Calculated properties

r²SCAN predicts that a Ga atom (bonded to 4 O; to 5 O without the defect; 2.48 Å from the defect) at interstitial H (charge -1; as a hydroxyl; nearest metals Ga at 2.5 Å, Zn at 2.5 Å, Ga at 2.5 Å, Ga at 2.5 Å and Ga at 2.7 Å) in amorphous In-Ga-Zn oxide (In:Ga:Zn = 1:4:1) (remark: not checked against measurements; a learned potential made the glass; metals trap two of the electrons, and in HSE06 such forms are almost never as stable as charge +1; includes a lasting rearrangement of the glass; without the cell's charged background, about 0.2 eV higher per unit of positive charge; with the core hole its sign may differ) has an initial-state Ga 1s binding energy relative to the average for gallium in the defect-free film of 0.11 eV and an initial-state gallium 1s core-electron binding energy minus that of the same atom without the defect of 0.25 eV.
rev-vdW-DF2 predicts that the reaction step from WBr₅* and AlH₂* to WBr₄* and AlH₂Br* on the W(110) facet (remark: this method missed its lab check; the path may rise further; a much lower path may exist; only an estimate, as no saddle converged; further bonds break past the saddle) has a transition-state energy relative to the separately adsorbed reactants of 3.70 eV.
ωB97X-D3(BJ) predicts that the gas-phase oxidative addition MoCl4 + GeH4 → MoH(GeH3)Cl4 has a q(Mo) (Hirshfeld, product) of 0.57 e.
r2SCAN-D4/SMD//B3LYP-D4 predicts that Ta–O bond scission in TaO(OH)₂-OTaO(OH)₂, a molecular model of Ta₂O₅, via acidic hydrolysis with H₃O⁺ in water (4 additional explicit water molecules, 1 M etchant, hydrolysis) (remark: this method missed its lab check; the metal has fewer neighbors than in many solids, so may react far more easily than its film; the metal may hold too few waters; ωB97M-V's barriers on metals are below measured ones; forms with a further bridge, which can be much lower, were left out) has a log10 of the pseudo-first-order Eyring rate constant per bond in s⁻¹ at 25 °C and 1 mol/L etchant of 1.6.
r2SCAN ΔSCF on r2SCAN+rVV10 geometries predicts that a Cl atom (in AlCl2; bonded to Al) of the adsorbed product of the step O-H* + AlCl3 → O-AlCl2* + HCl on surface-hydroxylated m-ZrO₂(001) (7.5 OH_br/nm²) (θ = 0.93 nm⁻²) (remark: not checked against measurements; the product may have lower forms) has a Cl 2p3/2 core-electron binding energy shift (ΔCEBE) relative to Cl bound to Al in an isolated AlCl₃ molecule of -3.04 eV, a Cl 2p3/2 binding-energy shift excluding final-state relaxation, relative to Cl bound to Al in gaseous AlCl₃ of -1.92 eV and a final-state contribution to the Cl 2p3/2 core-level shift relative to Cl bonded to Al in gas-phase AlCl₃ of -1.12 eV.
PBEsol ΔSCF on r2SCAN+rVV10 geometries gives a surface O atom (bonded to Zn and Ga, and to Zr of the adsorbate; 0.5 Å below the adsorbate-free surface's top heavy atom) beside the adsorbed product of the step O-Zr(C5H5)(NMe2)2* + H2O → O-Zr(C5H5)(NMe2)(OH)* + HNMe2 (earlier: ZrCp(NMe2)3 binds at O-H and loses NMe2 as HNMe2) on amorphous InGaZnO4 with 6.9 OH per nm² (coverage 0.86 per nm²) (remark: its lab check passed, but had no case like this; one small patch, and a learned potential made the glass; the surface is metastable, as it has a lower form; the product may have lower forms) a BE(O 1s) relative to E_vac of the surface prior to adsorption (single-line experimental calibration) of 534.71 eV and an O 1s relative binding energy (substrate line set to zero) of 0.07 eV.
r2SCAN-D4//ωB97X-D3(BJ) predicts that the product-side complex on the gas-phase ligand-exchange pathway from MoF₅ + SiH(CH₃)₃ to MoHF₄ + SiF(CH₃)₃ (S = 1/2) (remark: not checked against measurements) has a relative enthalpy at 298 K (vs. separated reactants) of -85.7 kJ/mol.
r²SCAN predicts that interstitial H in non-crystalline In-W oxide of metal ratio In:W = 14:1 (H attached to In (1.72 Å) and a second In (2.43 Å), 2.18 Å from the closest O, charge state q = -1) (remark: a learned potential made the glass; this method's wavenumbers just missed their lab check) has a highest harmonic vibrational frequency of H of 1765 cm-1 and a Bader charge of the hydrogen atom of -0.30 e.
harmonic transition-state theory on optB88-vdW//rev-vdW-DF2 gives the reaction Cu(Cp)* → Cu(cyclo[CCHCHCHCH])* + H* on Cu(111) (remark: the same calculation in rev-vdW-DF2 missed its lab check on barriers; an adsorbate's ring lies on the surface, and has nearly left its metal) a log10 of the backward rate constant in site⁻¹ s⁻¹ at 300 °C and unit coverages of 6.2.
r2SCAN on r2SCAN+rVV10 geometries predicts that niobium-doped 2H-MoS₂ (P63/mmc) at a doping level of 5.8×10²⁰ atoms/cm³ (3.12% Mo-site substitution) (charge-neutral periodic doped supercell of the layered bulk, at the pristine r2SCAN+rVV10 lattice parameters) (remark: not checked against measurements) has a (E_VBM − EF)_SOC − (E_VBM − EF)_noSOC for the rigid-band pristine host with the same number of holes of 0.000 eV.
r2SCAN-D4/SMD//B3LYP-D4 predicts that the Si(OH)₃-NHSi(OH)₃ + NH₄⁺/HF₂⁻ reaction in water (Si–N cleavage, silicon nitride cluster model) (reactants plus 3 explicit H2O, preformed etchant complex conc. 1 M, associative mechanism) (remark: this method missed its lab check; the change with temperature is unreliable; ωB97M-V's Si-N barriers are far below those from measured etch rates) has a log10(k_Eyring/s⁻¹) per bond at 80 °C with 1 mol/L pre-associated etchant of 5.3.
r2SCAN molecular dynamics predicts that one impact of a neutral 35 eV Ar atom on Si(100)-(2×1), with one Br on each dimer atom (incident along the normal, aimed at a point 0.1 Å from the highest atom, which is Br, on a line that passes 0.10 Å from Br 2.1 Å above the top and 0.70 Å from Si at the top, slab at 0 K, depths below the host's highest atom, negative above it) (remark: one trajectory, not a mean) has a kinetic energy of the substrate at t = 1 fs of 0.00 eV, a kinetic energy of the substrate at t = 6 fs of 0.00 eV, a kinetic energy of the substrate at t = 11 fs of 0.00 eV, a kinetic energy of the substrate at t = 16.2 fs of 0.11 eV, a kinetic energy of the substrate at t = 23.7 fs of 8.94 eV and a kinetic energy of the substrate at t = 26.3 fs of 17.36 eV.
optB88-vdW//rev-vdW-DF2 gives the reaction Si2H6* → 2 SiH3* on Si-terminated tetragonal MoSi2(112) precovered with 3.6 (Cp) per nm² (slab area 1.65 × 10⁻¹⁴ cm² per cell) (remark: the same calculation in rev-vdW-DF2 missed its lab check on clean surfaces' barriers; the barrier may be too high, as the path starts above the reactants' lowest state; the layer rearranges into a higher form than its reference, and a lower one may exist; the search may have missed a lower arrangement of the layer) an Ea from the adsorbed reactant of 1.67 eV and a saddle-point energy with respect to the gaseous reactant of 1.23 eV.
r²SCAN gives a sulfur-on-oxygen substitution neighboring a tin-on-silicon substitution in α-quartz silicon dioxide (spin-polarized, total moment 0 μB at charge state +2 and 1 μB at charge state +1, not the lowest-energy structure but a metastable one at charge state +1) (remark: it has rearranged away from the named sites; one charge is never the lowest (negative U); one vibration describes it poorly; such barriers missed their lab check, and real ones can be far lower) a Marcus activation energy for electron capture by the defect in charge state +2 of 2.37 eV, a classical hole capture barrier at charge +1 from the configuration coordinate diagram of 0.02 eV and a Marcus barrier height for hole trapping at the defect with charge +1 of 0.03 eV.
rev-vdW-DF2//r2SCAN+rVV10 predicts that the reaction O(surface) + Br2(g) → 2 Br(surface) + 1/2 O2(g) on initially bare rutile GeO2(110), after replacing 5.6 O per nm² by 2 Br each (1.07 nm² cell) (remark: not checked against measurements; a rebuilt layer, which a real surface needn't reach; sensitive to the slab's thickness) has a ΔEr averaged over coverage from 0 to this value of 0.68 eV.
HSE06//r2SCAN+rVV10 gives initially clean α-MoO₃(010) after 1:2 replacement of oxygen by chlorine (3.1 O nm⁻² replaced) (periodic surface cell, 1.29 nm² in area) (remark: a rebuilt layer, which a real surface needn't reach; the slab may be too thin) a highest occupied state of the slab's upper half relative to the vacuum level of -8.88 eV and a CBM of the slab's upper half vs. vacuum of -5.87 eV.
DD-r2SCAN predicts that a gallium-on-aluminum substitution neighboring a nitrogen vacancy defect in w-aluminum nitride (overall spin moment 1 μB when the defect charge is +2, 0 μB when it is +1) (remark: such values missed their lab check) has a Franck–Condon relaxation energy in charge state +2 after a vertical transition from charge state +1 of 1.12 eV, a SHR in charge state +2, from the geometry of charge state +1 of 36, an effective phonon energy ħΩ in charge state +2, along the +2/+1 configuration coordinate of 27 meV, a Franck–Condon relaxation energy in charge state +1 after a vertical transition from charge state +2 of 1.24 eV, a SHR in charge state +1, from the geometry of charge state +2 of 33 and an effective phonon energy ħΩ in charge state +1, along the +2/+1 configuration coordinate of 33 meV.
r2SCAN+rVV10 predicts that the etch step O3(g) → O (on 1 Se) + O2 (near the surface, with no covalent bond to it) (O3 breaking its O-O bond) on 1L WSe₂ (periodic surface cell, 1.51 nm² in area) (remark: not checked against measurements) has an E_ads before reaction (negative = bound) of -0.33 eV.
HSE06 predicts that a tellurium-on-oxygen substitution in wurtzite zinc(II) oxide (charge +1, spin 1/2, about C1 symmetry, nucleus: O with 4 Zn at 1.94 to 1.99 Å, 3.25 Å from the atom with the most spin) has a ¹⁷O principal hyperfine coupling constant (smallest in magnitude) of -4.59 MHz, an intermediate-magnitude principal value of the ¹⁷O hyperfine tensor of -4.65 MHz, an oxygen-17 hyperfine interaction tensor eigenvalue farthest from zero of -25.0 MHz and a core-polarization contribution to the ¹⁷O isotropic hyperfine coupling constant of 5.64 MHz.
HSE06-D3(BJ)//r2SCAN+rVV10 gives the etch step *AlCl + HCl(g) → *AlCl-Cl + H (on 1 Cl) (HCl splitting its H-Cl bond; once the site has reacted with 1 HCl) on pristine amorphous Al₂O₃ (r(Al–O) 1.71, 1.79 and 1.82 Å, r(Al–Cl) 2.11 Å in the initial state, 1.11 nm² cell) (remark: not checked against measurements; one patch of a glass that a learned potential made) an adsorption energy E_ads before reaction (negative = exothermic) of -0.56 eV.
r2SCAN+rVV10 predicts that the reaction CH3* + H* → CH4(g) (recombinative desorption) at facing atoms of two dimer rows (Ge-CH3 and Ge-H) on otherwise bare Ge(001)-(2×1) (slab model with a 2.56 nm² lateral cell) (remark: this method missed its lab check on barriers) has an activation energy of 1.98 eV and an Ea,rev (from adsorbed products) of 1.62 eV.
PBEsol on HSE06 geometries gives a tantalum-on-hafnium substitution in ordered Hf₀.₅Zr₀.₅O₂ [No. 7] (polar orthorhombic phase, Hf and Zr in alternate (001) planes, charge -1, spin 1, about C1 symmetry, nucleus: O with 1 Hf at 2.02 Å, 1 Zr at 2.08 Å and 1 Ta at 2.17 Å, 2.17 Å from the atom with the most spin) an a_iso(¹⁷O) of 0.02 MHz, an anisotropic part b of the ¹⁷O hyperfine interaction (A∥ = a_iso + 2b) of 1.22 MHz, an e²qQ/h for ¹⁷O of 1.65 MHz and a local spin population from Voronoi analysis of 0.066 electrons.
transition-state theory on RPBE gives F/Ni(100) (single adatom) (remark: the same calculation in r2SCAN+rVV10 missed its lab check on barriers; only a scale, as the barrier is under 3 kT) a per-path rate constant for hopping in the lowest-barrier direction at 400 °C of 4.6e+11 s⁻¹.
PBE0-D3(BJ)/SMD//B3LYP-D4 with 12 explicit outer waters predicts that the equilibrium between [Ru(H₂O)₆]²⁺ + C₁₀H₁₂N₂O₈⁴⁻ and [Ru(C₁₀H₁₂N₂O₈)(H₂O)]²⁻ + 5 H₂O in water (ligand, in any protonation state: ethylenediaminetetraacetate) (remark: the same calculation in ωB97M-V/SMD missed its lab check; the method's mean absolute error on like measurements is 3.3 log units; a structure keeps a stray imaginary mode) has a base-10 logarithm of the binding constant K at 25 °C of 44.5.
r²SCAN predicts that BP:Te (F-43m, [Te] = 1.3×10²¹ cm⁻³, 3.12% of the P sublattice) (periodically doped with neutral impurities, r2SCAN cell parameters from before doping, excluding SOC) (remark: not checked against measurements) has a number of conduction-band electrons per donor of 1.
HISS predicts that Si on La's site in hexagonal La2O3 [P-3m1] (net spin 1 μB at charge 0 and 0 μB at charge -1, in a metastable form at charge -1) (remark: one charge is never the lowest (negative U); depends on the cell's size; from an extrapolated curve; such values missed their lab check) has a Franck–Condon relaxation energy in charge state -1 after a vertical transition from charge state 0 of 0.68 eV and a SHR in charge state -1, from the geometry of charge state 0 of 20.
HSE06 gives Mg on In's site next to N on O's site in bixbyite In2O3 [Ia-3] (charge +2, spin 1, on the In site with 6 O at a mean 2.19 Å, about C1 symmetry, nucleus: O with 1 N at 1.26 Å and 1 Mg at 2.16 Å, 1.26 Å from the atom with the most spin) an a_iso(¹⁷O) of -25.4 MHz, an anisotropic part b of the ¹⁷O hyperfine interaction (A∥ = a_iso + 2b) of 25.7 MHz, an e²qQ/h for ¹⁷O of -7.59 MHz, an asymmetry parameter of the electric-field-gradient (EFG) tensor of 0.01, a local spin population from Voronoi analysis of 0.562 electrons and a local s-channel spin population (PAW-sphere projection) of 0.009 electrons.
HSE06 ΔSCF on r2SCAN+rVV10 geometries gives a surface Ga atom (bonded to 3 As, and to Cl of the adsorbate; 0.5 Å below the adsorbate-free surface's top heavy atom) beside intact adsorbed ZrCl4 on pristine GaAs (110) facet (θ = 0.74 nm⁻²) (remark: its lab check passed, but had no case like this) a Ga 2p3/2 relative binding energy (substrate line set to zero) of 0.22 eV.
PBEsol ΔSCF on r2SCAN+rVV10 geometries predicts that a surface O atom (bonded to 2 Hf, and to C of the adsorbate; level with the adsorbate-free surface's top heavy atom) beside intact adsorbed HCOOH on pristine (001) facet of m-HfO₂ (θ = 0.95 nm⁻²) (remark: its lab check passed, but had no case like this; the surface is metastable, as it has a lower form; at best metastable, as a reacted form is lower; a bond of the surface opens) has a BE(O 1s) relative to E_vac of the surface prior to adsorption (single-line experimental calibration) of 537.57 eV and an O 1s relative binding energy (substrate line set to zero) of 1.38 eV.
HSE06 on r2SCAN geometries gives an O atom (bonded to 2 In and 1 Zn; 3.62 Å from the defect) at an O vacancy (charge +2; the missing O was bonded to 2 In and 2 Zn; nearest metals Zn at 2.3 Å, In at 2.3 Å, In at 2.3 Å, Zn at 2.8 Å and Zn at 3.2 Å) in amorphous In-Ga-Zn oxide (In:Ga:Zn = 1:1:2) (remark: such values missed their lab check; a learned potential made the glass) an oxygen-17 quadrupolar coupling C_Q of 4.26 MHz.
r²SCAN gives osmium diffusion by exchange with a vacancy in Al₃Ni₂ [No. 164] (replacing nickel, with a nickel-site vacancy as its partner) (remark: not checked against measurements) a solute–vacancy binding enthalpy at 0 K (positive when the pair is bound) of 0.13 eV.
B3LYP-D4/C-PCM gives OH⁻-mediated Si–N bond scission in the SiCN model cluster SiF₃-N(CH₃)₂ in water (3 additional explicit water molecules, 1 M etchant, associative mechanism) (remark: this method missed its lab check; ωB97M-V's Si-N barriers are far below those from measured etch rates) an increase in Gibbs energy at 25 °C across the pair of points setting the barrier in ωB97M-V of 42.8 kJ/mol.